DFT results

Formula & Space group & Functional & Heat of formation [eV per atom] & observed \\
\hline
Sr2AuN & Cmcm & DFT (r2SCAN) & -0.75 & - \\
KCl5 & P-1 & rev-vdW-DF2 & -0.84 & - \\
chalcopyrite copper gallium disulfide & - & r²SCAN+rVV10 & -0.71 & - \\
tetragonal GeLaPt & I4$_{1}$md & DFT (r2SCAN) & -1.21 & - \\
cubic CoSSe & P2$_{1}$3 & DFT (r2SCAN) & -0.38 & - \\
Sn2OF5 & C2/m & DFT (r2SCAN) & -2.49 & - \\
tetragonal GeVZr & I4/mmm & DFT (r2SCAN) & -0.76 & - \\
triclinic vanadium dioxide & P$\bar{1}$ & hybrid DFT (HSE06) & -2.60 & VO2 (P21/c): formation enthalpy -715.5 kJ/mol (298 K) \\
trigonal H$_{9}$Ni$_{2}$Sr$_{3}$ & P$\bar{3}$m1 & DFT (r2SCAN) & -0.51 & - \\
cubic ordered AlSb$_{0.25}$As$_{0.75}$ & P$\bar{4}$3m & r²SCAN+rVV10 & -0.48 & - \\
Rb2S5 & P212121 & DFT (r2SCAN) & -0.72 & - \\
rhombohedral AlFeO$_{3}$ & R$\bar{3}$ & r²SCAN+U & -2.51 & - \\
monoclinic Al$_{2}$O$_{7}$SiSr$_{2}$ & P2$_{1}$ & DFT (r2SCAN) & -3.33 & Al2O7SiSr2 (P-421m): formation enthalpy -941.83 kcal/mol (298 K) \\
monoclinic Al$_{4}$Ta$_{11}$ & P2/m & DFT (r2SCAN) & -0.22 & - \\
orthorhombic Ga$_{2}$Os & Fddd & DFT (r2SCAN) & -0.20 & - \\
BeZnSn2As4 & I-4 & DFT (r2SCAN) & -0.25 & - \\